First-principles data

the reaction Ta(HI)N* → TaN* + HI* on N-terminated ε-TaN(10-11) by RPBE//rev-vdW-DF2 (remark: this method puts whole depositions too far uphill) => reaction energy relative to isolated adsorbed species, without coadsorbate interactions -0.24 eV